When the (11-20) surface of In4AlAs5 (space group R3m) (6.4 Å film) is calculated with PET-MAD-S 1.6 (machine-learned potential), the specific surface energy is 0.7 J/m².

When a (010) slab of La<sub>2</sub>LuO<sub>6</sub>Y (space group Cm) (slab thickness = 3.8 Å) is calculated with PBE, the specific surface energy is 0.8 J/m².

When a (100) slab of ordered Cd<sub>0.8</sub>Hg<sub>0.2</sub>Te (space group Imm2) (slab thickness = 6.9 Å) is calculated with r2SCAN (remark: doubtful: it includes the strain energy of another functional's geometry), the specific surface energy is 0.3 J/m².

When a (100) slab of GeNiSiTi (space group Pmn2<sub>1</sub>) (slab thickness = 5.8 Å) is calculated with PBE, the specific surface energy is 1.2 J/m².